DFT results

Task: estimate the vdW-DF3-opt2 result for monoclinic Ca2Cd3Cu2 intermetallic in C2/m (under biaxial strain of +1.6% in the (001) plane).
Answer: density of states N(E) averaged over approximately EF ± 0.2 eV 0.477 states/eV per atom

Task: estimate the RPA@r²SCAN result for tetragonal zirconium nickel arsenide ZrNi5As in P4/mmm.
Answer: formation enthalpy -0.29 eV atom⁻¹

Task: estimate the AM05 result for tetragonal Rh4CoPtAl6 intermetallic in P4/mmm (remark: doubtful: it includes the strain energy of another functional's geometry).
Answer: formation enthalpy -0.96 eV atom⁻¹

Q: What does r²SCAN+rVV10 give for monoclinic tin tantalum platinum selenide SnTaPt2Se8 in P2/m?
A: The bulk elastic modulus is 37 GPa.

Q: What does DFT (r2SCAN) give for triclinic copper cadmium tin sulphide in P1?
A: The density of states N(E) averaged over approximately EF ± 0.4 eV is 0.252 states/eV per atom and the energy relative to the ordered I-42m structure is 85.47 meV atom⁻¹.

Q: What does mBEEF give for triclinic C30H12S4 in P-1 (remark: doubtful)?
A: The effective mass of electrons is 2.18 m₀.

Task: estimate the DFT (r2SCAN) result for triclinic Pt7Ni4 intermetallic in P-1.
Answer: calculated band-gap energy 0.00 eV

Task: estimate the PBEsol+SOC result for tetragonal hafnium zirconium cobalt silicide HfZrCoSi2 in I-4m2.
Answer: density of states N(E) averaged over approximately EF ± 0.2 eV 0.816 states/eV per atom, largest atomic spin magnetic moment 0.747 Bohr magnetons and maximum on-site orbital magnetic moment (absolute value) 0.035 Bohr magnetons

Task: estimate the vdW-DF-C09 result for La2CoCrO6 in R-3.
Answer: largest atomic spin magnetic moment 2.365 Bohr magnetons

Q: What does SevenNet-l3i5 (machine-learned potential) give for rhombohedral silver copper chloride AgCuCl6 in R-3 (remark: doubtful: it relaxed to a cell whose proportions differ from the given one's by over 8%; without LO-TO splitting)?
A: The highest phonon wavenumber at q = 0 (without LO–TO splitting) is 263 cm-1.

Q: What does DFT (r2SCAN) give for orthorhombic vanadium manganese silicide V5Mn6Si in Cmmm (remark: doubtful)?
A: The density of states N(E) averaged over approximately EF ± 0.4 eV is 0.430 states/eV per atom, the near-EF spin polarization is 37.24 % and the largest atomic spin magnetic moment is 2.913 Bohr magnetons.

Task: estimate the PET-OMat-S (machine-learned potential) result for CaCuZnGe2 in I-4m2.
Answer: mean atomic volume 18.5 Å³ per atom